First-principles data

| formula | case | functional | remark | longitudinal surface stress along the 5.27 Å edge of the surface cell (negative if compressive) [N/m] | surface stress ⊥ 5.27 Å cell edge (+ tensile, − compressive) [N/m] | surface shear stress magnitude along the 5.27 Å cell vector [N/m] |
|---|---|---|---|---|---|---|
| unsupported 8-cation-layer Hf0.5Zr0.5O2 (110) slab cleaved from the monoclinic P21/c phase | Hf and Zr in alternate planes, with 1 NH3 taken up on each face per 38 Å² cell | r2SCAN+rVV10 | not checked against measurements | -2.41 | 0.68 | 0.05 |